DFT results

[DFT-HSE06] Ga5N2As2Sb in R3m, (11-20) surface, 7.4 Å film: ionization potential = 5.21 eV
[DFT-r2SCAN] MgLaPd4In2 in R-3m, (11-20) surface, 9.1 Å film: mean distance to the nearest neighbour = 2.731 Å, distance between the film's outermost nuclei = 7.075 Å, shortest distance between two atoms = 2.660 Å
[vdW-DF-cx] orthorhombic Ag2AuPt (110) in Pmm2, No. 25, film thickness 4.6 Å (remark: doubtful: it includes the strain energy of another functional's geometry): surface energy = 1.53 J/m²
[rMS-RPBEl] orthorhombic Ga4IrLa2Pt3 in C222, No. 21: density of states within about 0.4 eV of the Fermi level = 0.553 states/eV per atom
[DFT-HSE06] orthorhombic Ge2YZn2 (001) in Cmcm, No. 63, film thickness 7.9 Å: density of states within about 0.2 eV of the Fermi level = 0.406 states/eV per atom
[DFT-r2SCAN] Ag2In in P-62m, Al substituting for In (site 1 of 2), 1 in 9: substitution energy = -0.03 eV
[DFT-r2SCAN] tetragonal CaFe4O12Sr3 in P4/mmm, No. 123, neutral O vacancy (site 2 of 3), supercell size: 40 atoms: density of states within about 0.4 eV of the Fermi level = 0.179 states/eV per atom, spin polarisation near the Fermi level = -21.18 %, largest spin moment on one atom = 3.533 μB
[PBEsol+DMFT] tetragonal Mn2PtTi in P4/mmm, No. 123: largest lasting moment of a d shell in the paramagnet = 3.043 μB, largest instantaneous moment of a d shell = 3.336 μB
[DFT-r2SCAN] hexagonal C2InSbV4 (11-20) in P-6m2, No. 187, film thickness 7.7 Å: surface energy = 1.95 J/m²
[DFT-r2SCAN] rhombohedral In4N8Sc3Y in R3m, No. 160, O at the N position (site 2 of 8), O doping level: 12.5%: lattice constant a = 3.290 Å, lattice constant c = 64.31 Å, mean distance from the doped site to its 6 nearest neighbours = 2.400 Å, change in volume per atom = 1.298 %
[DFT-PBEsol] tetragonal AuCaCuGe2 (100) in I-4m2, No. 119, film thickness 10.6 Å: surface energy = 1.03 J/m²
[optPBE-vdW] AgMnSe2 in R3m, (11-20) surface, 7.3 Å film (remark: not the ground state): density of states within about 0.2 eV of the Fermi level = 0.319 states/eV per atom, spin polarisation near the Fermi level = 79.09 %, largest spin moment on one atom = 3.722 μB
[DFT-PBEsol] rhombohedral Ni2PdPt (11-20) in R-3m, No. 166, film thickness 5.3 Å: net moment = 0.58 μB per atom
[DFT-r2SCAN] tetragonal CoNiPdPt in I-4m2, No. 119 (remark: doubtful: the cell isn't fully relaxed): energy of formation = -0.05 eV per atom
[DFT-HSE06] perovskite sodium iron trifluoride (100), film thickness 8.5 Å: electron affinity = 2.11 eV
[BEEF-vdW] orthorhombic CrPd6Zn in Pmmm, No. 47, Pt at the Pd position (next to 2 Cr, 8 Pd and 2 Zn), 1 out of 24: density of states within about 0.4 eV of the Fermi level = 0.947 states/eV per atom, net spin moment of the cell = 0.001 μB, largest spin moment on one atom = 2.936 μB
[DD-PBE0] tetragonal PbSr3Te4 in P4/mmm, No. 123, neutral Pb vacancy, supercell size: 32 atoms: calculated widest gap near the Fermi level = 1.451 eV, calculated gap between filled and empty levels = 0.440 eV
[HISS] monoclinic Ag3RbTe2 in C2/m, No. 12: calculated band gap = 2.71 eV
[DFT-r2SCAN] double perovskite strontium aluminum tantalate, H at the O position, 1 out of 24: net spin moment of the cell = 1 μB, largest spin moment on one atom = 0.530 μB
[DFT-HSE06] monoclinic tungsten diphosphide (010) in C2/m, No. 12, film thickness 4.7 Å: density of states within about 0.2 eV of the Fermi level = 0.434 states/eV per atom
[DFT-PBEsol] rhombohedral Hf3Sb4Ta in R3, No. 146: volume = 20.9 Å³ per atom
[HSE06+D3(BJ)] Ga2PbBr6 in R3: calculated widest gap near the Fermi level = 3.409 eV, calculated gap between filled and empty levels = 3.409 eV
[PET-MAD-S 1.6 (machine-learned potential)] monoclinic AuCu2Pd3Sn8 in Pm, No. 6: energy of formation = -0.22 eV per atom
[DFT-PBEsol] trigonal HfP3Y2 in P-3m1, No. 164: lattice constant a = 3.841 Å, lattice constant c = 9.489 Å